Calculated properties

crystal, symmetry, system, theory, remark, result
HfLaNO2, "I2_12_12_1, orthorhombic", -, DFT-r2SCAN, -, cell volume per atom 13.9 Å^3/atom
Ga3BP3Sb, Amm2, -, MACE-MPA-0 (machine-learned potential), -, bulk modulus 67 GPa
NaLi2VS2Se2, Cmm2, -, r²SCAN+D3(BJ)-ATM, -, largest normal-mode wavenumber at the simulation cell's Brillouin-zone center 519.9 cm⁻¹; ΔE_mix vs. Cmm2 Li3VS2Se2 and Cmm2 Na3VS2Se2 -3.247 meV/atom
Ba3Ti2Se6, I4/mmm, on the lattice of Ba3Ti2S6, DFT-PBEsol, -, average DOS within approximately ±0.4 eV of the Fermi level 0.569 states/eV per atom
Pt6VTa, "Cmmm, orthorhombic", -, DFT-r2SCAN, -, enthalpy of formation -0.64 eV per atom
CuBOSe, "Cc, monoclinic", -, HISS+SOC, -, theoretical minimum vertical band gap 3.124 eV
BiSnSe3, "R-3, rhombohedral", -, r²SCAN+D3(BJ), without LO-TO splitting, highest-frequency Γ mode without LO–TO splitting 236 cm⁻¹
Bi3AuCu2Ba6, "Immm, orthorhombic", -, DFT-PBEsol, -, "shear modulus (VRH average) 15.37 GPa; Young's modulus (Voigt–Reuss–Hill average) 39.78 GPa; νH 0.294; longitudinal sound speed in the polycrystalline material 2.709 km/s; speed of sound (shear waves, polycrystal) 1.464 km/s; Debye temperature ΘD from the average sound velocity 149.8 K"
In3S, "R-3m, rhombohedral", -, DFT-r2SCAN, -, enthalpy of formation -0.29 eV per atom
Cu2Ni3Co, "P2/m, monoclinic", -, MS-B86bl, -, average DOS within approximately ±0.2 eV of the Fermi level 0.776 states/eV per atom; spin polarization ratio near the Fermi energy -55.55 %; max. atomic spin moment ms 1.966 μB
HfPd3Se5, "R3, rhombohedral", -, MACE-MPA-0 (machine-learned potential), -, lowest zone-centre optic mode frequency (negative when imaginary) 43.90 cm⁻¹
Bi2Zn2Ba, "Fmmm, orthorhombic", -, r²SCAN+SOC, -, average DOS within approximately ±0.4 eV of the Fermi level 0.243 states/eV per atom